crystal & case & method & remark & lower bound on the base-10 logarithm of the uptake rate on Co(0001) relative to SiO2 at 400 °C & lower bound on the base-10 logarithm of the uptake rate on Co(0001) relative to SiO2 at 550 °C & upper limit of log10 of the uptake rate on Co(0001) over that on SiO2 at 400 °C & upper limit of log10 of the uptake rate on Co(0001) over that on SiO2 at 550 °C \\
\hline
bare Co(0001) versus amorphous SiO2 with 4.1 OH per nm² & initial uptake of MoCl5 after the inhibitor 3-hexyne (100 Pa; a full layer wherever it stays), precursor at 10 Pa & transition-state theory on r²SCAN+rVV10 (no better than guessing on published processes) & this method missed its lab check on sticking probabilities; first steps on ideal surfaces, not a film's selectivity; one patch of a glass that a learned potential made; the limits are for a further step that takes 1 s or no time; the slab has a lower form; this approach missed its lab check on selectivity; uptake on Co(0001) is rough; uptake on SiO2 may be too low & -2.4 & -4.5 & 1.8 & 2.2 \\